| Formula | Case | Theory | Remark | Zn 1s binding energy shift without final-state effects, relative to the Zn average in the defect-free film [eV] | Initial-state Zn 1s core-level binding energy shift relative to the same atom in the defect-free structure [eV] |
|---|---|---|---|---|---|
| amorphous In-Zn-O with In:Zn = 1:5 | Zn atom (with a share of the trapped electrons; neighbours O at 1.92, 1.95 and 2.29 Å; nearest metal Zn at 2.43 Å; 2.55 Å from the defect) at interstitial H (charge -1; as a hydroxyl; nearest metals Zn at 2.4 Å, Zn at 2.4 Å, Zn at 2.5 Å, Zn at 2.6 Å and Zn at 2.6 Å) | DFT-r2SCAN | not checked against measurements; a learned potential made the glass; it may ionize in a larger cell; metals trap two of the electrons, and in HSE06 such forms are almost never as stable as charge +1; includes a lasting rearrangement of the glass; without the cell's charged background, about 0.2 eV higher per unit of positive charge; with the core hole its sign may differ | 0.74 | 0.86 |
| amorphous In-Zn-O with In:Zn = 1:1 | Zn atom (with a share of the trapped electrons; neighbours O at 1.94 and 1.99 Å; H at 1.88 Å; nearest metal Zn at 2.76 Å; 1.88 Å from the defect) at an O vacancy holding one H (charge -1; as H on metal; the missing O was bonded to 1 In and 2 Zn; nearest metals Zn at 1.8 Å, In at 2.4 Å, Zn at 2.4 Å, In at 3.4 Å and Zn at 3.7 Å) | DFT-r2SCAN | not checked against measurements; a learned potential made the glass; it may ionize in a larger cell; metals trap two of the electrons, and in HSE06 such forms are almost never as stable as charge +1; without the cell's charged background, about 0.2 eV higher per unit of positive charge; with the core hole its sign may differ | 0.70 | 0.98 |
| amorphous In-Ga-Zn-O (In:Ga:Zn = 5:1:6) | Zn atom (bonded to 4 O; 3.63 Å from the defect) at an O vacancy (charge +2; the missing O was bonded to 2 In and 2 Zn; nearest metals In at 2.2 Å, Zn at 2.5 Å, Zn at 2.5 Å, Zn at 2.9 Å and Zn at 3.2 Å) | DFT-r2SCAN | not checked against measurements; a learned potential made the glass; includes a lasting rearrangement of the glass; without the cell's charged background, about 0.2 eV higher per unit of positive charge; with the core hole its sign may differ | 0.31 | 0.22 |
| amorphous In-Zn-O with In:Zn = 1:2 | Zn atom (bonded to 4 O; 2.89 Å from the defect) at an O vacancy holding one H (charge +1; as H on metal; the missing O was bonded to 3 Zn; nearest metals Zn at 1.7 Å, Zn at 1.8 Å, Zn at 2.7 Å, Zn at 2.9 Å and Zn at 3.2 Å) | DFT-r2SCAN | not checked against measurements; a learned potential made the glass; without the cell's charged background, about 0.2 eV higher per unit of positive charge; with the core hole its sign may differ | -0.01 | 0.17 |
| amorphous InGaZnO4 of low density (5.24 g/cm³) | Zn atom (bonded to 5 O; 3.42 Å from the defect) at interstitial H (charge +1; as a hydroxyl; nearest metals Ga at 2.4 Å, In at 2.6 Å, Zn at 2.7 Å, Ga at 2.9 Å and Zn at 3.4 Å) | DFT-r2SCAN | not checked against measurements; a learned potential made the glass; without the cell's charged background, about 0.2 eV higher per unit of positive charge; with the core hole its sign may differ | -0.23 | -0.03 |
| amorphous Ga-Zn-O with Ga:Zn = 1:1 | Zn atom (bonded to 4 O; 2.42 Å from the defect) at interstitial H (charge +1; as a hydroxyl; nearest metals Zn at 2.4 Å, Zn at 2.4 Å, Zn at 2.6 Å, Ga at 2.7 Å and Zn at 2.7 Å) | DFT-r2SCAN | not checked against measurements; a learned potential made the glass; includes a lasting rearrangement of the glass; without the cell's charged background, about 0.2 eV higher per unit of positive charge; with the core hole its sign may differ | 0.03 | -0.01 |
| amorphous Ga-Zn-O with Ga:Zn = 1:5 | Zn atom (neighbours O at 1.95, 1.98, 1.99 and 2.09 Å; nearest metal Zn at 2.81 Å; 2.42 Å from the defect) at interstitial H (charge +1; as a hydroxyl; nearest metals Zn at 2.4 Å, Zn at 2.5 Å, Zn at 2.5 Å, Zn at 2.6 Å and Zn at 2.6 Å) | DFT-r2SCAN | not checked against measurements; a learned potential made the glass; without the cell's charged background, about 0.2 eV higher per unit of positive charge; with the core hole its sign may differ | 0.46 | 0.50 |
| amorphous In-Zn-O with In:Zn = 1:3 | Zn atom (bonded to 4 O; 3.85 Å from the defect) at an O vacancy (charge 0; the missing O was bonded to 2 In and 1 Zn; nearest metals In at 2.0 Å, In at 2.1 Å, Zn at 2.6 Å, Zn at 2.8 Å and Zn at 3.4 Å) | DFT-r2SCAN | not checked against measurements; a learned potential made the glass; it may ionize in a larger cell; with the core hole its sign may differ | -0.14 | 0.01 |
| amorphous Ga-Zn-O with Ga:Zn = 2:1 | Zn atom (bonded to 4 O; 2.62 Å from the defect) at interstitial H (charge +1; as a hydroxyl; nearest metals Ga at 2.4 Å, Zn at 2.5 Å, Zn at 2.6 Å, Ga at 2.8 Å and Ga at 3.1 Å) | DFT-r2SCAN | not checked against measurements; a learned potential made the glass; without the cell's charged background, about 0.2 eV higher per unit of positive charge; with the core hole its sign may differ | 0.45 | 0.66 |
| amorphous In-Zn oxide (In:Zn = 2:1) | Zn atom (bonded to 5 O; 2.79 Å from the defect) at interstitial H (charge -1; as a hydroxyl; nearest metals In at 2.4 Å, In at 2.7 Å, In at 2.7 Å, In at 2.8 Å and Zn at 2.8 Å) | DFT-r2SCAN | not checked against measurements; a learned potential made the glass; the structure isn't a minimum in HSE06; it may ionize in a larger cell; metals trap two of the electrons, and in HSE06 such forms are almost never as stable as charge +1; without the cell's charged background, about 0.2 eV higher per unit of positive charge; with the core hole its sign may differ | 0.01 | -0.08 |
| amorphous Ga-Zn-O with Ga:Zn = 1:2 | Zn atom (bonded to 3 O; to 4 O without the defect; 1.63 Å from the defect) at an O vacancy with one H 2.4 Å away (charge -1; as H on metal; the missing O was bonded to 1 Ga and 3 Zn; the metals nearest to the vacant site are Zn at 1.6 Å, Ga at 1.8 Å, Zn at 2.0 Å, Zn at 2.5 Å and Zn at 3.5 Å) | DFT-r2SCAN | not checked against measurements; a learned potential made the glass; metals trap two of the electrons, and in HSE06 such forms are almost never as stable as charge +1; without the cell's charged background, about 0.2 eV higher per unit of positive charge; with the core hole its sign may differ | 0.54 | 0.68 |
| amorphous In-Zn-O with In:Zn = 5:1 | Zn atom (bonded to 4 O; 3.98 Å from the defect) at an O vacancy holding one H (charge +1; as H on metal; the missing O was bonded to 2 In and 1 Zn; nearest metals Zn at 1.9 Å, In at 2.2 Å, In at 2.6 Å, Zn at 2.7 Å and In at 3.3 Å) | DFT-r2SCAN | not checked against measurements; a learned potential made the glass; includes a lasting rearrangement of the glass; without the cell's charged background, about 0.2 eV higher per unit of positive charge; with the core hole its sign may differ | 0.22 | 0.03 |